Formula	Space group	Method	Pt d-projected density of states at the Fermi level [per eV per Pt atom]
PtPrSi	P6_3/mmc	DFT-r2SCAN	0.44